Simulation summary

| compound | space group | system | theory | result |
|---|---|---|---|---|
| TiVH | P4/nmm, #129 | - | r2SCAN meta-GGA | volume 11.0 Å³ per atom |
| Sc$_2$NiRh(111) surface | Fm$\bar{3}$m, #225 | spin-restricted | r2SCAN meta-GGA | surface energy 1.62 J/m² |
| KTlPb$_2$S$_3$ | C2/m, #12 | - | HSE06 hybrid DFT | calculated band gap 1.51 eV |
| Ag$_2$WSe$_4$ | I$\bar{4}$2m, #121 | - | HSE06 hybrid DFT | calculated least direct gap 1.94 eV |
| FeIn$_2$O$_4$(OH) | R3m, #160 | - | r2SCAN+rVV10 | net magnetic moment 0.00 μB per atom |
| Fe2SiB2 | I4/mmm | - | r2SCAN meta-GGA | formation energy -0.18 eV per atom |
| Re$_6$OsPd | P$\bar{6}$m2, #187 | - | r2SCAN meta-GGA | shear modulus 183 GPa; Young's modulus 470 GPa |
| CuZrF6 | I4/m | kelvin: 600 | PBEsol+DMFT on the frontier bands at 600 K, paramagnetic | paramagnet's gap by DMFT on the frontier bands 6.2 eV; paramagnet's lasting local moment along one axis by DMFT on the frontier bands 1 μB; instantaneous local moment along one axis by DMFT on the frontier bands 1 μB |